Na2ZnSe2 (space group Ibam)
functional: PBEsol
formation energy from the elements: -0.91 eV/atom

CsHgAs3O6 (space group R3, No. 146)
functional: r²SCAN+D3(BJ)
remark: doubtful: it includes the strain energy of another functional's geometry
formation energy from the elements: -1.20 eV/atom

Co5PdNi4 (space group P3m1)
functional: PBEsol
formation energy from the elements: 0.05 eV/atom

Zn3CdS3Se (space group Amm2)
functional: PBE
formation energy from the elements: -0.72 eV/atom